DFT results

The (100) surface of Rh2InSn (I4/mmm) (8.7 Å film) was studied in SCAN+rVV10, where its work function equals 4.75 eV.

LaIrAl3(100) (I4mm) (10.7 Å thick film) was studied in MGGAC, where its work function equals 3.88 eV.

Within r2SCAN, a (100) film of FeCo4Ge (about 15 Å thick (on the ordered crystal's own axes), with Ni for the outermost Co) is found to have a work function of 4.38 eV.

θ-CuGa2(001) (17.3 Å thick film) was studied in LDA, where its work function equals 4.93 eV.